DFT results

At the rSCAN level, Pt₂Si (I4/mmm, No. 139) (-1% [110] uniaxial strain) shows a density of states within about 0.2 eV of the Fermi energy of 0.230 states/eV per atom and a mean carrier speed at the Fermi energy of 11.47 10⁵ m/s.
According to OFR2, Ni₅PbAs (P4/mmm, No. 123) has a density of states within about 0.2 eV of the Fermi energy of 0.662 states/eV per atom.